## Sr2MgN2 (I4/m, No. 87)
r2SCAN+rVV10 results
crystallographic density D_x: 3.85 g/cm^3
formation energy ΔE_cp relative to the most competing phases: 96 meV/atom
cohesive energy (E_coh): 3.79 eV/atom

## Cs2Mo6Se3S3 (P-6, No. 174)
r2SCAN+rVV10 results
computed band-gap energy: 0.00 eV

## Na5AlO4 (pentasodium aluminate) (Pmmn, No. 59), interstitial H (H_{i})
the study of a defect in DD-RSH-CAM (with r2SCAN's lattice and size correction) results
interstitial H donor level below the CBM (DD-RSH-CAM): 1.59 eV
DD-RSH-CAM acceptor ionisation energy of the defect, measured from the valence band edge: 5.10 eV
distance of the deepest charge transition level from the closer band edge, calculated with DD-RSH-CAM: 1.59 eV
E_f(H_i⁺) at the VBM (DD-RSH-CAM, relative to H2 gas): -3.54 eV

## 3R-niobium diselenide
vdW-DF-cx results
sliding barrier ΔE_slide: 1.80 meV Å⁻²
sliding energy barrier (higher value if there are two interlayer gaps): 1.80 meV Å⁻²

## (001) Ti16N17 surface (I4/m, No. 87)
r2SCAN+rVV10 results
E_surf: 1.76 J/m^2

## Li3CuAl2O4F2 (P-3m1, No. 164)
r²SCAN results
remark: no self-trapped carrier was found
self-trapped hole (STH) binding energy: 0.00 eV

## NbW3Mo2 (Imma, No. 74)
r²SCAN results
average volume per atom: 16.1 Å3/atom

## ZnCrP2S6 (P21)
r2SCAN+rVV10 results
enthalpy of formation: -0.54 eV/atom

## Ta4GeC3 (R-3m, No. 166)
r²SCAN results
enthalpy of formation: -0.60 eV/atom

## Y4CuZn3 (Im-3m, No. 229)
r²SCAN results
enthalpy of formation: -0.34 eV/atom

## LiSr2IrO6 (I4/m, No. 87)
r²SCAN results
remark: the magnetic order is undecided
net spin moment: 0.20 Bohr magnetons per atom

## Na6Ba3Zr26N39 (P1)
r²SCAN results
enthalpy of formation: -1.61 eV/atom